Calculated properties

Calculations on the etch step (*N)(*O)2Si(NH2) + HCl(g) → (*N)(*O)SiCl(NH2) + *OH (HCl breaking the Si-O back bond) on amorphous Si2N2O with 1.7 NH2, 3.4 OH and 3.4 NH per nm² (at the Si that starts bonded to O at 1.63, O at 1.64, N at 1.71 and N at 1.72 Å, whose 1.63 Å bond breaks, 1.18 nm² cell) with r²SCAN+rVV10 (remark: its edge-sharing tetrahedra may be unusually reactive; one patch of a glass that a learned potential made; one site of one small amorphous model; the surface is metastable, as it has a lower form) yield a newly formed Si–Cl bond distance in the product state of 2.06 Å and a newly formed O–H bond distance in the product state of 0.97 Å.